At the r2SCAN+rVV10+SOC level, the GaRbCs2F6 (110) surface in Fm-3m (film thickness 9.7 Å) shows an electron affinity χ of 1.41 eV.

According to LDA, the Al3PAs2 (100) surface in C2 (film thickness 11.9 Å) has an electron affinity χ of 4.60 eV.

At the rev-vdW-DF2 level, the PtSrBa (11-20) surface in P3m1 (film thickness 4.4 Å) shows an electron affinity χ of 2.44 eV.

According to PBEsol+D3(BJ), the SrH4N2 (001) surface in I41/amd (film thickness 10.9 Å) has an electron affinity χ of 1.86 eV.

At the r2SCAN level, the gamma-manganese(II) selenide (10-10) surface (film thickness 14.3 Å) (remark: not the ground state) shows an electron affinity χ of 4.00 eV.

At the WC level, the (11-20) surface of RbAlPH in P63mc (5.9 Å film) shows an electron affinity χ of 2.11 eV.

According to HSE06, the ordered Sn0.25Si0.25Ge0.5 (110) surface in Imm2 (film thickness: 11.8 Å, termination: H) has an electron affinity χ of 3.27 eV.

According to vdW-DF3-opt1, the KHI2 (100) surface in I4/mcm (film thickness 7.9 Å) has an electron affinity χ of 2.39 eV.

At the PBEsol level, a (11-20) film of RaO (about 12 Å thick) shows an electron affinity χ of 0.98 eV.

According to r2SCAN, the LaLi2NaP2 (11-20) surface in P-3m1 (film thickness 6.4 Å) has an electron affinity χ of 2.75 eV.

At the r2SCAN level, the Hg2CdSe2Te (110) surface in Cmc21 (film thickness 6.6 Å) shows an electron affinity χ of 4.12 eV.

At the PBEsol level, the GaYSe2 (11-20) surface in R-3m (film thickness 10.1 Å) shows an electron affinity χ of 3.53 eV.

At the HSE06 level, the K2SCl4Br2 (101) surface in I4/m (film thickness 5.7 Å) shows an electron affinity χ of 3.88 eV.

According to r2SCAN, the (11-20) surface of wurtzite CdO in P63mc (9.1 Å film) has an electron affinity χ of 5.19 eV.

At the r2SCAN level, the RaPo3 (100) surface in P4/mbm (film thickness 4.1 Å) shows an electron affinity χ of 3.66 eV.

According to PBEsol, the SnAg2CaS4 (100) surface in I-42m (film thickness 15.3 Å) has an electron affinity χ of 4.37 eV.

At the OFR2 level, the (001) surface of RbSnCl3 in P21/m (7.8 Å film) shows an electron affinity χ of 1.67 eV.

According to r2SCAN, the Cd3Mg2SeTe4 (11-20) surface in R3m (film thickness 6.8 Å) has an electron affinity χ of 3.57 eV.

According to WC, the cobalt phosphoselenide (001) surface in Pbca (film thickness 11.1 Å) has an electron affinity χ of 4.49 eV.

According to r2SCAN, the Ag3PTe4 (100) surface in Pmn21 (film thickness 13.0 Å) has an electron affinity χ of 3.96 eV.

According to LDA, a free-standing 2D crystal of titanium dichloride in R3m (2 ML) has an electron affinity χ of 3.64 eV.

At the revTPSS level, the BiMgRb (100) surface in P4/nmm (film thickness 9.9 Å) shows an electron affinity χ of 2.61 eV.

According to HSEsol, the (010) surface of Sc2AlNbO7 in Cm (8.9 Å film) has an electron affinity χ of 2.06 eV.

According to PBEsol, the SnF3 (001) surface in Fm-3m (film thickness 13.0 Å) has an electron affinity χ of 5.09 eV.